Calculated properties

rutile TiO2 with 1 Lu for Ti and 1 Ta for Ti in 16 formula units, lowest arrangement found, stress-free, space group Cm, the ideal rutile cell's axes a ≤ b / PBEsol on r²SCAN+rVV10 geometries (remark: not checked against measurements; the rutile cell can't hold a distortion that may lower it) / average Born effective charge of Ta along the a axis 7.39 e / average Born effective charge of Ta along the b axis 7.39 e / average Born effective charge of Ta along the c axis 8.65 e / average Born effective charge of O along the a axis -3.05 e / average Born effective charge of O along the b axis -3.05 e / average Born effective charge of O along the c axis -3.68 e
(Nd, Ta) co-doped rutile TiO2 with 1 Nd and 1 Ta on Ti sites in 16 formula units, space group Cm, lowest-energy configuration sampled, fully relaxed at zero pressure, a ≤ b in the parent rutile frame / PBEsol on r²SCAN+rVV10 geometries (remark: not checked against measurements; the rutile cell is partly reconstructed; the rutile cell can't hold a distortion that may lower it) / average Born effective charge of Ta along the a axis 7.38 e / average Born effective charge of Ta along the b axis 7.38 e / average Born effective charge of Ta along the c axis 8.53 e / average Born effective charge of O along the a axis -3.02 e / average Born effective charge of O along the b axis -3.02 e / average Born effective charge of O along the c axis -3.55 e
8-formula-unit perovskite BaZrO3 cell containing 2 Ta in place of Zr and 1 vacant Ba site, most stable configuration found, fully relaxed, R-3m symmetry, pseudocubic a ≤ b ≤ c / PBEsol on r²SCAN+rVV10 geometries (remark: not checked against measurements) / average Born effective charge of Ta along the a axis 7.38 e / average Born effective charge of Ta along the b axis 7.38 e / average Born effective charge of Ta along the c axis 7.38 e / average Born effective charge of O along the a axis -2.99 e / average Born effective charge of O along the b axis -2.99 e / average Born effective charge of O along the c axis -2.99 e